Computed values

Within r2SCAN+rVV10, orthorhombic HC(NH2)2SnBr3 [No. 38] is found to have a net magnetic moment μ of 0.00 μB/atom.
Within rev-vdW-DF2, trigonal PtAu2Br6 [No. 162] is found to have a net magnetic moment μ of 0.00 μB/atom.
Within r2SCAN meta-GGA, orthorhombic CuSeS [No. 31] is found to have a net magnetic moment μ of 0.00 μB/atom.
Within r2SCAN meta-GGA, orthorhombic CaAlSi [No. 63] is found to have a net magnetic moment μ of 0.00 μB/atom.
triclinic PtSi3P2 [No. 1] was studied in r2SCAN+rVV10, where its net magnetic moment μ equals 0.00 μB/atom.
Within DFT (PBEsol), ThAu2Zn2 [I4/mmm] is found to have a net magnetic moment μ of 0.00 μB/atom.
Within PBE+D3, rhombohedral SbCl3 [No. 161] is found to have a net magnetic moment μ of 0.00 μB/atom.
Within optB86b-vdW, orthorhombic Ge5Te3Br4 [No. 44] is found to have a net magnetic moment μ of 0.00 μB/atom.
Within r2SCAN meta-GGA, Sc2Rh2H [P4/mmm] is found to have a net magnetic moment μ of 0.00 μB/atom.
Within r2SCAN+rVV10, tetragonal BaAcTe2F3 [No. 99] is found to have a net magnetic moment μ of 0.00 μB/atom.
hexagonal Na2BaHg3As3 [No. 189] was studied in r2SCAN meta-GGA, where its net magnetic moment μ equals 0.00 μB/atom.
Within r2SCAN+rVV10, trigonal KLiCdSe2 [No. 156] is found to have a net magnetic moment μ of 0.00 μB/atom.